## monoclinic HfO2, fluorine-strontium pair (F_O–Sr_Hf), charge 0, spin 1/2, on the O site with 3 Hf at a mean 2.08 Å, about C1 symmetry, nucleus: Hf with 7 O at 2.03 to 2.27 Å, 3.91 Å from the atom with the most spin
PBEsol on HSE06 geometries results
remark: this charge is never the stable one
net spin within the atom's Voronoi cell: 0.008 electrons

## Si, aluminum-gold pair (Al_Si–Au_Si), charge 0, spin 1, about C3v symmetry, nucleus: Si with 3 Si at 2.34 to 2.36 Å and 1 Au at 2.42 Å, 2.42 Å from the atom with the most spin, mean of 3 alike
PBEsol on HSE06 geometries results
remark: the ground state is unsure
net spin within the atom's Voronoi cell: 0.188 electrons

## 4H-SiC (P63mc), Se on C's site, 4H polytype, charge +1, spin 1/2, on the hexagonal site of C, about Cs symmetry, nucleus: Si with 4 C at 1.87 to 1.90 Å, 3.14 Å from the atom with the most spin, mean of 2 alike
DD-PBE0 on HSE06 geometries results
net spin within the atom's Voronoi cell: 0.014 electrons